Simulation summary

compound & space group & case & theory & remark & result \\
\hline
RuO$_4$ on NH-precovered Ru(10-15) (8.9 NH/nm²) & - & supercell area of 1.35 nm² & RPBE//rev-vdW-DF2 & the same calculation in rev-vdW-DF2 missed its lab check on clean surfaces; the layer rearranges into a higher form than its reference, and a lower one may exist; it may split as it lands & E$_{ads}$ − E$_{ads}$(clean surface), positive if weaker 2.48 eV \\
reaction 2 Ni(iPr-dad)2(g) + 3 Al(CH3)3(g) → Ni2Al3(s) + 11 CH3CCH(g) + 8 HCN(g) + 39/2 H2(g) & - & iPr-dad: 1,4-diisopropyl-1,4-diazabutadiene & RPBE//rev-vdW-DF2 & this method missed its lab check, putting depositions too far uphill & ΔE$_{rxn}$ (electronic) 31.96 eV; ΔG$_{rxn}$ (200 °C, each gas at 1 bar) 3.78 eV; ΔG$_{rxn}$ (300 °C, each gas at 1 bar) -1.00 eV; ΔG$_{rxn}$ (400 °C, each gas at 1 bar) -5.82 eV \\
reaction Rh(acac)(cod)* → Rh(CH3C(O)CHC(CH2)O)(cod)* + H* on Rh(111) precovered with 15.9 Zn per nm² & - & 1.57 nm² cell, acac: acetylacetonate, cod: 1,5-cyclooctadiene & r2SCAN+rVV10//rev-vdW-DF2 & the same calculation in rev-vdW-DF2 missed its lab check on clean surfaces' barriers; the slab's lower magnetic state isn't used; it binds differently on the clean surface & ΔΔE_TS (covered − clean, each vs. gas phase) 3.11 eV \\
(0001) face of hexagonal-phase La$_2$O$_3$ after hydroxylation, with OH at an areal density of 10.0 nm⁻² & - & surface O atom (bonded to 2 La, and to Hf of the adsorbate; 0.2 Å below the adsorbate-free surface's top heavy atom) beside the adsorbed product of the step O-H* + Hf(NEtMe)4 → O-Hf(NEtMe)3* + HNEtMe, surface concentration Γ = 0.83 nm⁻² & r2SCAN+rVV10 & one of several forms of this termination; the surface is metastable, as it has a lower form; the product may have lower forms & length of the O–La bond 2.50 angstrom; surface–adsorbate O–Hf bond length 1.94 angstrom \\
initially clean rutile SnO$_2$(110) with 1.6 adsorbed HBr molecules per nm² & - & removal of one surface atom as H2O(g), 1.29 nm² supercell & RPBE//r2SCAN+rVV10 & not checked against measurements; an upper bound; sensitive to the slab's thickness & energy required for removal at the least strongly held site found, any ligands being taken from the surface 3.84 eV \\
aqueous cleavage of the Si-O bond of Si(OSiH3)2(O⁻)-OSiH3 (a cluster model of SiO2 in an alkali) by F⁻ & - & associative pathway, 3 additional explicit waters, etchant concentration 1 mol/L & r2SCAN-D4/SMD//B3LYP-D4 & this method missed its lab check; a structure keeps a stray imaginary mode; continuum solvation is poor at so high a charge & ΔG‡ at 25 °C (maximum rise in G from the reactants or any prior minimum) 68.1 kJ/mol; base-10 logarithm of the per-bond Eyring rate in s⁻¹ at 25 °C and an etchant concentration of 1 mol L⁻¹ 0.9 \\
Si2N2O & Cmc21 & vanadium (V, which isn't a vacancy) on Si's site, charge -1, spin 1, about C1 symmetry, nucleus: Si with 1 O at 1.64 Å and 3 N at 1.67 to 1.74 Å, 3.2 Å from the atom with the most spin & PBEsol on HSE06 geometries & - & spin density integrated over the atom's Voronoi cell 0.012 electrons \\
reaction between adsorbed cyclopentadienyl and an adsorbed oxygen atom on platinum (111) giving cyclo[CCHCHCHCH] and OH (both adsorbed) & - & - & rev-vdW-DF2 & - & length of the breaking C-H bond in the transition state 1.47 angstrom; H-O bond length in the transition state (forming bond) 1.24 angstrom; TS imaginary mode frequency with a frozen slab (absolute value) 1527 1/cm; net atomic Bader charges summed over the adsorbate in the transition state -0.52 e; change in forward activation energy on including zero-point energy -0.16 eV \\